Computed values

[DFT-PBEsol] TiSiC₂ (100) (P4̄m2), 7.9-Å-thick slab: surface energy γ = 2.12 J m-2
[DFT-HSE06] CuPd₆As (100) (I4/mmm), 10.1-Å-thick slab (remark: doubtful: it includes the strain energy of another functional's geometry): surface energy γ = 1.22 J m-2
[DFT-PBEsol] Eu (112̄0) (P6₃/mmc), 11.4-Å-thick slab: surface energy γ = 0.64 J m-2
[DFT-PBEsol] PtSbAs (001) (P2₁3), 15.6-Å-thick slab: surface energy γ = 1.07 J m-2
[MACE-MPA-0 (machine-learned potential)] RuRb₂Cl₄Br₂ (100) (I4/mmm), 3.6-Å-thick slab: surface energy γ = 0.11 J m-2
[r2SCAN+rVV10+SOC] AgAu (001) (Pmma), 15.0-Å-thick slab (remark: doubtful: it includes the strain energy of another functional's geometry): surface energy γ = 1.27 J m-2
[DFT-HSE06] Ga₃Mn (100) (P4₂/mnm), 6.2-Å-thick slab (remark: doubtful: it includes the strain energy of another functional's geometry): surface energy γ = 0.94 J m-2
[PET-OMat-S (machine-learned potential)] Ru₂YGe₂ (100) (I4/mmm), 4.2-Å-thick slab: surface energy γ = 1.66 J m-2
[DFT-PBEsol] HfSb2 (I4/mcm), (101) surface, 11.3 Å film: surface energy γ = 1.19 J m-2
[DFT-HSE06] InZnAsTe (112̄0) (R3m), 6.4-Å-thick slab: surface energy γ = 0.44 J m-2
[r2SCAN+SOC] In₂Ag₃Au₄ (100) (C2/m), 8.8-Å-thick slab: surface energy γ = 0.88 J m-2
[DFT-HSE06] CuSrGe (110) (I4₁md), 4.6-Å-thick slab (remark: doubtful: it includes the strain energy of another functional's geometry): surface energy γ = 0.79 J m-2
[Tersoff (force field)] BeO (P63/m), (0001) surface, 5.5 Å film: surface energy γ = 0.62 J m-2
[DFT-PBEsol] Ag₃LaSb₂ (101̄0) (P3̄m1), 16.0-Å-thick slab: surface energy γ = 0.91 J m-2
[PET-MAD-S 1.6 (machine-learned potential)] Sn₂Ir₂Ba (101) (I4/mmm), 4.2-Å-thick slab: surface energy γ = 0.96 J m-2
[DFT-HSE06] Zn₄Cu₂Mg (0001) (R3̄m), 18.5-Å-thick slab (remark: doubtful: it includes the strain energy of another functional's geometry): surface energy γ = 1.10 J m-2
[HISS] Cu₃Ag₇ (110) (P4/mmm), 8.1-Å-thick slab (remark: doubtful: it includes the strain energy of another functional's geometry): surface energy γ = 0.99 J m-2
[DFT-HSE06] LaRu2Si2N (I4/mmm), (100) surface, 4.1 Å film (remark: doubtful: it includes the strain energy of another functional's geometry): surface energy γ = 1.97 J m-2
[DFT (LDA)] Sn₂AgSb (112̄0) (R3̄m), 4.2-Å-thick slab (remark: doubtful: it includes the strain energy of another functional's geometry): surface energy γ = 0.57 J m-2
[PET-MAD-S 1.6 (machine-learned potential)] TiZr₂Ge₂ (100) (P4/mbm), 10.4-Å-thick slab: surface energy γ = 2.31 J m-2
[GAM] perovskite GaYO₃ (001), 10.5-Å-thick slab (remark: doubtful: it includes the strain energy of another functional's geometry): surface energy γ = 1.16 J m-2
[WC] ScZrRu2 (Fm-3m), (110) surface, 4.5 Å film (remark: doubtful: it includes the strain energy of another functional's geometry): surface energy γ = 2.18 J m-2
[SevenNet-0 (machine-learned potential)] Ca2AgIn (Pmma), (110) surface, 9.1 Å film: surface energy γ = 0.50 J m-2
[DFT-r2SCAN] Pd₇Pt₃ (100) (C2/m), 6.9-Å-thick slab: surface energy γ = 1.96 J m-2